With LAK, we obtain for ZrMoN2 (R-3m) a density of states within about 0.2 eV of the Fermi energy of 0.524 states/eV per atom.

With LDA, we obtain for ordered W0.5Mo0.5S1.25Se0.75 (#6) (-2.4% strain applied along the [100] axis) a calculated band gap Eg of 0.77 eV.